First-principles data

| formula | case | functional | remark | ¹⁷O C_Q magnitude (mean of 48 sites) [MHz] | minimum absolute nuclear quadrupole coupling constant C_Q of oxygen-17 among 48 sites [MHz] | highest absolute value of C_Q(¹⁷O) across 48 sites [MHz] | 1σ spread in the magnitude of C_Q(¹⁷O) across 48 sites [MHz] | average magnitude of C_Q = e²qQ/h for ¹⁷O over the 3 sites with a bonding environment of 1 Ga and 2 Zn [MHz] | average magnitude of C_Q = e²qQ/h for ¹⁷O over the 3 sites with a bonding environment of 2 In and 1 Ga [MHz] |
|---|---|---|---|---|---|---|---|---|---|
| InGaZnO4 in the amorphous phase | O atom (of those within 4 Å) whose 1s level changes most at an O vacancy holding one H (charge +1) | LAK on r²SCAN geometries | such values missed their lab check; a learned potential made the glass; some sites aren't minima in HSE06; some sites include a lasting rearrangement of the glass | 3.36 | 0.96 | 6.51 | 1.42 | 3.94 | 5.19 |